DFT results

With HSE06 hybrid DFT, we obtain for the Rh_Hf defect in HZO (HfZrO₄) (No. 7) (spin state with total moment 0 μB for defect charge -3 and 1 μB for defect charge -4, metastable form of the defect at charge -3) (remark: it has rearranged away from the named sites; one charge is never the lowest (negative U); the host also self-traps holes; such values missed their lab check) a full width at half maximum of the emission band at 0 K for hole capture at charge -4 of 0.49 eV.
Calculations on the recoil ejection of H from the surface of Ge(100)-(2×1) where each dimer bears one OH on one atom and one H on the other, the OH all on the same side of the row (3.303 eV H recoil perpendicular to and away from the surface, site 0.66 Å below the outermost atom, 1 H–Ge surface bond, cell area 1.28 nm², 0 K, one run) with r2SCAN molecular dynamics yield a force pulling the H atom back toward the surface at 2.27 fs of 2.66 eV/Å, a force pulling the H atom back toward the surface at 5.27 fs of 2.16 eV/Å, a force pulling the H atom back toward the surface at 9.77 fs of 0.70 eV/Å and a force pulling the H atom back toward the surface at 16.11 fs of 0.29 eV/Å.
With HSE06 (partly with r2SCAN force constants) + T-matrix and Boltzmann transport, we obtain for P on N's site in beta-Si3N4 (P63/m) (6h N site, charge -2, P relaxed off the site, no free-carrier scattering, averaged over directions) (remark: the same calculation in r2SCAN missed its lab check on dopants that give free carriers; the defect's scattering is probably a little low; this method makes the pure crystal's conductivity far too high; a defect's relative effect may be much too large) a n_defect for a 10% reduction in κ_L at 300 K of 3.6e+18 cm⁻³ and a n_defect for a 50% reduction in κ_L at 300 K of 5.2e+19 cm⁻³.
Calculations on the reaction Al-O + NH3 → Al-NH2 + H-O of one molecule with one Al-O bond in amorphous LaAlO3 (at one 1.76 Å bond picked as typical, with the attacked Al bonded to 4 O, and the leaving O to 2 Al and 1 La at angles of 120° and 134° to the bond) with rev-vdW-DF2 on r2SCAN+rVV10 geometries (remark: not checked against measurements; a learned potential made the glass; other bonds change too; the search is unsure in glasses with a metal) yield an insertion energy of the intact molecule from the gas phase to a site beside the bond in the empty glass of 1.88 eV.
Calculations on a C atom (in C2H6N; bonded to 3 H and N; C-N 1.42 Å) of reacted W(NtBu)2(NMe2)2 (split into C10H24N3W (on Al and N) and C2H6N (on Al)) on bare AlN(10-10) (coverage 0.59 per nm²) with r2SCAN ΔSCF on r2SCAN+rVV10 geometries (remark: its lab check passed, but had no case like this; other products may be lower) yield a binding energy E_b of the carbon 1s level with respect to the vacuum level of the surface without adsorbates (calibrated to one measured line) of 290.54 eV.
Calculations on the gas-phase dissociative ionization e⁻ + YCl2(OSiMe3) → YCl2⁺ + OSiMe3 + 2 e⁻ with B2GP-PLYP-D3(BJ)//ωB97X-D3(BJ) (remark: not checked against measurements) yield a minimum energy thermochemically required for the reaction at 0 K of 12.49 eV.
With rev-vdW-DF2 with HSE06 band edges, we obtain for the Ge_Sb defect in Al₂SbAs (No. 115) (ordered compound, μ_i set to the pure elements) (remark: not checked against measurements) a formation energy with the Fermi level at midgap of 0.58 eV and a lowest-formation-energy charge state at midgap of -1 e.
Calculations on the recoil ejection of S from the surface of S-substituted monoclinic HfO₂(1̄11) (0.8 S/nm² on O sites, starting from the bare surface) (outermost S atom with 3 S-Hf bonds to the surface, 8.819 eV recoil along the outward surface normal, 1.31 nm² cell, 0 K, single trajectory) with r2SCAN molecular dynamics yield a m(S) within the atomic spheres at t = 91.91 fs of 0.92 Bohr magnetons.
Calculations on an ordered monolayer of the phosphonic acid C6H2F5O3P (R-PO(OH)2 → RPO3H* + ½ H2, R = pentafluorophenyl) on bare (100)-oriented copper surface (grafting density 2.63 molecules/nm², 1 per simulation cell) with rev-vdW-DF2 yield an avg. no. of bonds to substrate of 4 per molecule and an average adsorbate–substrate bond length d(O–Cu) of 2.22 angstrom.
With LAK on r2SCAN geometries, we obtain for an O atom (bonded to 3 In and 1 Ga; to 1 In and 2 Ga without the defect; 2.32 Å from the defect) at an O vacancy (charge +2; the missing O was bonded to 1 In and 2 Ga; nearest metals Ga at 2.1 Å, In at 2.3 Å, Ga at 2.4 Å, Ga at 3.0 Å and In at 3.5 Å) in amorphous indium gallium oxide with an atomic In:Ga ratio of 1:1 (remark: such values missed their lab check; a learned potential made the glass) an oxygen-17 quadrupolar coupling C_Q of 3.57 MHz.
Calculations on a surface Pd atom (bonded to 9 Pd, and to C of the adsorbate; 0.2 Å above the adsorbate-free surface's top heavy atom) beside intact adsorbed Mo(CO)6 on bare (111)-oriented palladium surface (adsorbed at an areal density of 0.95/nm²) with r2SCAN ΔSCF on r2SCAN+rVV10 geometries (remark: its lab check passed, but had no case like this; at best metastable, as a reacted form is lower) yield a Pd 3d5/2 core-level binding energy relative to E_F (calibrated against one experimental peak) of 335.50 eV, a ΔE_B(Pd 3d5/2) relative to the substrate line of 0.42 eV, a Pd 3d5/2 XPS shift due to initial-state effects, measured from the substrate's own peak of -0.13 eV and a relaxation contribution to the Pd 3d5/2 chemical shift with respect to the substrate peak of 0.55 eV.
Calculations on Sn on As's site in zinc-blende InAs (F-43m) (charge +1, 2 unpaired electrons) with r2SCAN meta-GGA (remark: rough, as its electronic state depends on the k-points; the host's gap nearly or wholly closes in this functional; sensitive to a small gap between the defect's levels) yield a smallest eigenvalue of the on-site force-constant matrix of Sn of 6.2 eV/Å², an on-site force constant of Sn along the intermediate principal axis of 6.2 eV/Å² and a maximum principal value of the onsite force-constant tensor Φ_ii of the tin atom of 9.3 eV/Å².
Calculations on N on O's site next to Y on Ge's site in α-quartz GeO2 (P3121) (charge 0, spin 1, about C1 symmetry, nucleus: N with 1 Ge at 1.87 Å and 1 Y at 2.56 Å, part of the defect and with the most spin) with r2SCAN on HSE06 geometries yield a ¹⁴N quadrupole coupling constant e²qQ/h of -3.58 MHz and a Voronoi spin population of the atom of 1.848 electrons.
With r2SCAN meta-GGA, we obtain for an O atom (bonded to 3 Ga; 3.47 Å from the defect) at interstitial H (charge -1; as a hydroxyl; nearest metals Ga at 2.3 Å, Zn at 2.4 Å, Zn at 2.6 Å, Zn at 2.7 Å and Zn at 2.9 Å) in amorphous gallium zinc oxide with an atomic Ga:Zn ratio of 1:1 (remark: not checked against measurements; a learned potential made the glass; metals trap two of the electrons; without the cell's charged background, about 0.2 eV higher per unit of positive charge; with the core hole its sign may differ) an O 1s binding energy shift without final-state effects, relative to the O average in the defect-free film of -0.19 eV and an O 1s binding energy shift in the initial-state approximation, relative to the same atom without the defect of -0.33 eV.
Calculations on the oxidation of the Ga–As bond in the GaAs cluster model Ga(OH)₂(H₂O)-AsH₂ by H₂O₂ in aqueous solution (with 1 more explicit water and 1 M etchant, oxidation over multiple steps) with PBE0-D3(BJ)/SMD//B3LYP-D4 (remark: this method missed its lab check; the change with temperature is unreliable; B3LYP-D4 and ωB97M-V disagree, so the saddle may be misplaced; the metal has fewer neighbors than in many solids, so may react far more easily than its film; the metal may hold too few waters; ωB97M-V's barriers on metals are below measured ones) yield a log10 of the Eyring rate constant per bond (s⁻¹) at 80 °C and 1 M etchant of -3.1.
Calculations on CH₃* on dmbd-precovered Ru(101̄5) (1.2 dmbd/nm²) (1.69 nm² cell, dmbd: 2,3-dimethylbutadiene) with rev-vdW-DF2 (remark: this method missed its lab check on clean surfaces; the clean surface's cell may differ in width) yield a coverage-induced change in adsorption energy from the clean surface (positive if weaker) of -0.01 eV.